Computed values

## HfZrO4 [Pc], Ga on Hf's site next to interstitial H, polar orthorhombic phase, Hf and Zr in alternate (001) planes, charge +1, spin 1/2, about C1 symmetry, nucleus: O with 2 Hf at 2.10 to 2.18 Å, 1 Zr at 2.25 Å and 1 O at 2.27 Å, 2.27 Å from the atom with the most spin
HSE06 results
remark: a lower, rearranged state exists
a_iso(¹⁷O): -58.4 MHz
anisotropic part b of the ¹⁷O hyperfine interaction (A∥ = a_iso + 2b): -61.9 MHz
quadrupolar coupling constant χ of oxygen-17: -5.21 MHz
η_EFG: 0.09
spin-up minus spin-down electron count in the atom's Voronoi cell: 0.379 electrons
net s-electron spin within the atom's projector augmented-wave sphere: 0.010 electrons

## Ru(0001) with one hcp-bound O atom per four top-layer Ru atoms (2×2 periodicity), C atom (in C6H8Ru; bonded to H, 2 C and Ru; one of 4 alike) of reacted (benzene)(1,3-cyclohexadiene)ruthenium (split into C6H8Ru (on O and Ru) and C6H6 (with no bond to the surface)), adsorbate coverage of 0.99 per nm²
r²SCAN ΔSCF on r²SCAN+rVV10 geometries results
remark: its lab check passed, but had no case like this; other products may be lower
BE(C 1s) relative to the Fermi edge with single-line experimental calibration: 283.98 eV